{"compound": "TaC", "space_group": "Fm-3m", "system": "randomly placed Ta vacancies, 12.0 per 100 lattice sites, or 24% of the Ta sites", "method": "PBEsol", "remark": "some light atoms bonded to each other", "typical nearest-neighbor distance d(Ta–Ta) [angstrom]": 3.04, "typical dNN(Ta→C) [angstrom]": 2.11, "typical nearest-neighbor distance d(C–C) [angstrom]": 3.00}